According to r2SCAN meta-GGA, V_Y× (site 1 of 3) in Sb6 Sc1 Y5 [C2/m, no. 12] (36 atoms per supercell) has an average outward breathing displacement of the defect's nearest neighbours of -0.014 Å and a largest atomic shift in the host crystal of 0.065 Å.

At the r2SCAN meta-GGA level, Sb_Ge× in Ge1 Sb1 V6 [Pm3̄, no. 200] (32 atoms per supercell) shows an average outward breathing displacement of the defect's nearest neighbours of 0.062 Å and a largest atomic shift in the host crystal of 0.063 Å.

According to r2SCAN meta-GGA, La_Pt× (site 1 of 2) in La5 Pt2 Sn1 [Fmmm, no. 69] (32 atoms per supercell) has an average outward breathing displacement of the defect's nearest neighbours of 0.082 Å and a largest atomic shift in the host crystal of 0.206 Å.

According to r2SCAN meta-GGA, a neutral Ba vacancy (site 2 of 2) in Ba3YHf2O9 [P-3m1] (30-atom cell) has an average outward breathing displacement of the defect's nearest neighbours of 0.065 Å and a largest atomic shift in the host crystal of 0.138 Å.